TaNb₅W₄Mo₂ in I4mm by r2SCAN => E_form -0.09 eV atom⁻¹
Pd₃Bi in Pmma by HSE06 (remark: doubtful: it includes the strain energy of another functional's geometry) => E_form -0.44 eV atom⁻¹
GaAl₃P₃Bi in R3m by PET-OMAD-S (machine-learned potential) => E_form -0.28 eV atom⁻¹
InAl₂B₂As₅ in Cm by r2SCAN => E_form -0.18 eV atom⁻¹
BaTa₂Se₃S₃ in Cm by LDA (remark: doubtful: it includes the strain energy of another functional's geometry) => E_form -1.05 eV atom⁻¹
TaRh₂Zn in I4/mmm by BLYP (remark: doubtful: it includes the strain energy of another functional's geometry) => E_form -0.51 eV atom⁻¹
VNbO₄ in Pmma by HSE06 => E_form -2.67 eV atom⁻¹
Cd₄Zn₆SeS₃Te₆ in Cm by r2SCAN => E_form -0.63 eV atom⁻¹